First-principles data

Within LAK, rhombohedral HfMoCN (R3m) (remark: doubtful: it includes the strain energy of another functional's geometry) is found to have an enthalpy of formation of -0.78 eV/atom.